DFT results

Within r²SCAN, H$_{11}$Hf$_{2}$V$_{4}$ (R3) is found to have a formation energy per atom of -0.3 eV/atom.

MnMo$_{2}$O$_{7}$ (P312) was studied in r²SCAN, where its formation energy per atom equals -2.1 eV/atom.

Within r²SCAN, AlCo$_{3}$Y$_{2}$ (P4$_{3}$32) is found to have a formation energy per atom of -0.2 eV/atom.

Within r2SCAN+rVV10, EuGa$_{2}$O$_{4}$ (C222$_{1}$) is found to have a formation energy per atom of -2.4 eV/atom.

Within r2SCAN+rVV10, Cs2AgAuCl6 (C2/c) is found to have a formation energy per atom of -1.3 eV/atom.

Within r2SCAN+U, As$_{3}$LaMn$_{3}$Na$_{3}$O$_{15}$ (P6$_{3}$/m) is found to have a formation energy per atom of -2.1 eV/atom.

In the lab, HNaO (Cmcm) shows a formation enthalpy of -425 kJ/mol (rhombic, 298 K). orthorhombic HNaO was studied in r2SCAN+D3, where its formation energy per atom equals -1.5 eV/atom.

As measured, BaCl2 (Pnma) has a formation enthalpy of -860 kJ/mol (standard enthalpy, from Born-Haber cycle data). Within r2SCAN0, cubic BaCl$_{2}$ (Fm-3m) is found to have a formation energy per atom of -3.0 eV/atom.

BaCrLaO$_{6}$Tc (F-43m) was studied in r²SCAN, where its formation energy per atom equals -2.7 eV/atom.

Within r²SCAN, AgBa2O2Cl2 (I4/mmm) is found to have a formation energy per atom of -2.2 eV/atom.

Within r²SCAN, MnNaSb$_{2}$Zn (P3m1) is found to have a formation energy per atom of -0.3 eV/atom.

Tl$_{2}$Fe$_{2}$O$_{3}$(OH)$_{4}$·H$_{2}$O (P1) was studied in r2SCAN+U+rVV10, where its formation energy per atom equals -1.1 eV/atom.

CCaLi$_{2}$O$_{4}$ (I-42m) was studied in r²SCAN, where its formation energy per atom equals -2.2 eV/atom.

Tl2ZnSnSe4 (I-42m) was studied in r2SCAN+rVV10, where its formation energy per atom equals -0.6 eV/atom.

Ba$_{5}$F$_{10}$H$_{2}$S$_{3}$ (P1) was studied in r2SCAN+rVV10, where its formation energy per atom equals -3.1 eV/atom.

KCr3O8 (C2/m) was studied in r2SCAN+rVV10, where its formation energy per atom equals -2.1 eV/atom.